Calculations on MnCoC2 in Pm with MS-B86bl yield a density of states within about 0.2 eV of the Fermi level of 0.488 states/eV per atom, a mean Fermi velocity of 3.074 10⁵ m/s, a spin polarisation near the Fermi level of 23.28 % and a largest spin moment on one atom of 2.600 μB.